- cubic In2O3, F in an interstitial position next to a Zr atom occupying an In lattice site (F_i–Zr_In), charge 0, on the In site with 6 O at 2.13 to 2.23 Å, atom: Zr with 6 O at 2.07 to 2.21 Å and 1 F at 2.12 Å, part of the defect: r2SCAN meta-GGA ground-state partial charge on zirconium from Bader analysis 2.68 e
- amorphous Si3N4 with 4.3 F and 4.3 NH per nm², Zr atom (bonded to 4 Cl, and to N of the surface) of intact adsorbed ZrCl4, coverage 0.86 per nm²: r²SCAN on r²SCAN+rVV10 geometries (remark: one small patch, and a learned potential made the glass; the surface is metastable, as it has a lower form) initial-state Bader charge of Zr (no core hole) 2.38 e, Bader atomic charge q(Zr) in the core-hole final state, hole charge counted 2.30 e, Bader electrons gained by the adsorbate upon core-hole creation (overestimates the charge transfer) 0.18
- cubic Sc2O3 [Ia-3, #206], Zr atom occupying a Sc lattice site next to a Zr atom occupying a Sc lattice site (Zr_Sc–Zr_Sc), charge -2, on the Sc site with 6 O at 2.08 to 2.16 Å, atom: Zr with 6 O at 2.04 to 2.46 Å, part of the defect: r2SCAN meta-GGA ground-state partial charge on zirconium from Bader analysis 1.91 e
- bare (-111) surface of monoclinic ZrO2, surface Zr atom (bonded to 6 O, and to N of the adsorbate; 0.9 Å below the adsorbate-free surface's top heavy atom; one of 2 alike) beside intact adsorbed SiH(NMe2)3, adsorbed at an areal density of 0.75/nm²: r²SCAN on r²SCAN+rVV10 geometries (remark: less sure, as electrons probably drifted into a level that the hole pulls down) Bader atomic charge q(Zr) in the core-hole final state, hole charge counted 2.62 e
- one Zr adatom on unsupported monolayer 1H-MoS2 with both S sites of one vertical column occupied by O, in its adsorbed configuration: r²SCAN+rVV10 net atomic charge of Zr from Bader analysis 1.66 e, Hirshfeld spin population of Zr, N↑ − N↓ 0.66 μ_B, total magnetisation 2 μ_B, minimum Zr–O separation 1.90 Å, minimum Zr–S separation 2.51 Å, minimum Zr–Mo separation 2.69 Å
- hexagonal La2O3 [P-3m1, #164], H in an interstitial position next to a Zr atom occupying a La lattice site (H_i–Zr_La), charge 0, on the O site with 4 La at 2.37 to 2.45 Å, atom: Zr with 6 O at 2.10 to 2.20 Å, part of the defect: r2SCAN meta-GGA ground-state partial charge on zirconium from Bader analysis 2.60 e
- HfZrO4 [Pc], Ta on Hf's site next to a vacancy of O, polar orthorhombic phase, Hf and Zr in alternate (001) planes, charge -1, on the O site with 2 Hf at 2.12 to 2.24 Å and 2 Zr at 2.15 to 2.26 Å, atom: Zr with 6 O at 2.06 to 2.27 Å, 2.1 Å from the defect: r2SCAN meta-GGA (remark: the vacancy's electrons may be shared out unevenly) ground-state partial charge on zirconium from Bader analysis 2.27 e, change in Zr Bader charge relative to the perfect crystal -0.40 e
- one Zr atom on free-standing monolayer h-BN with a 21.8° tilt boundary of pentagons and heptagons, with N-N bonds, where it lands from below: r²SCAN+rVV10 net atomic charge of Zr from Bader analysis 0.44 e, Hirshfeld spin population of Zr, N↑ − N↓ 3.10 μ_B, total magnetisation 4 μ_B, minimum Zr–N separation 2.47 Å, minimum Zr–B separation 2.53 Å
- ZrSiO4 [I41/amd], F on O's site next to a vacancy of O, charge +3, atom: Zr with 7 O at 2.10 to 2.29 Å and 1 F at 2.22 Å, 2.2 Å from the defect: r2SCAN meta-GGA ground-state partial charge on zirconium from Bader analysis 2.79 e, change in Zr Bader charge relative to the perfect crystal 0.04 e
- Zr interstitial in hydrogenated amorphous silicon nitride (a-SiN:H, 20 at.% H), q = +3, average of the lowest-energy sites of the cells: r2SCAN meta-GGA (remark: the glass is a bond-switching model) net atomic charge of Zr from Bader analysis 2.04 e, total magnetisation 1 μ_B
- hydroxylated α-Al2O3(0001) surface with 5.1 terminal and 5.1 bridging OH groups per nm², Zr atom (in C9H17N2Zr; bonded to 2 N and 5 C, and to O of the surface) of the adsorbed product of the step O-H* + ZrCp(NMe2)3 → O-Zr(C5H5)(NMe2)2* + HNMe2, adsorbed at an areal density of 0.73/nm²: r²SCAN on r²SCAN+rVV10 geometries (remark: the product may have lower forms) initial-state Bader charge of Zr (no core hole) 2.29 e, Bader atomic charge q(Zr) in the core-hole final state, hole charge counted 2.17 e, Bader electrons gained by the adsorbate upon core-hole creation (overestimates the charge transfer) 0.14